Formula & Space group & Functional & Bulk modulus K [GPa] \\
\hline
trigonal Li2CeP2 & P-3m1 & r2SCAN+rVV10 & 59 \\
Rb2CuTaTe4 & Fddd & r2SCAN & 16 \\
HgSn6 & Cmcm & r2SCAN+rVV10 & 43 \\
orthorhombic CsInSb4 & Pnma & r2SCAN+rVV10 & 24 \\
NbMo2Ga & Fm-3m & r2SCAN & 209 \\
orthorhombic SrMgPtO4 & Pnma & r2SCAN & 117 \\
tetragonal Mo10Si5P & I422 & r2SCAN & 258 \\
rhombohedral Ca3YO4 & R-3m & r2SCAN & 127 \\
trigonal KMn2FeO6 & P-31m & r2SCAN+U & 63 \\
O3-NaVO2 & - & r2SCAN+U & 127 \\
Zr3SiO8 & I-42m & r2SCAN & 228 \\
Na3Li3As2 & P-3m1 & r2SCAN & 30 \\
V2Mo2O11 & Imm2 & r2SCAN+rVV10 & 65 \\
tetragonal ordered CdSe0.5S0.5 & P-4m2 & r2SCAN & 56 \\
cubic ordered Mg0.125Zn0.875O & F-43m & r2SCAN & 146 \\
ZnSnO2 & Pca21 & r2SCAN+rVV10 & 38 \\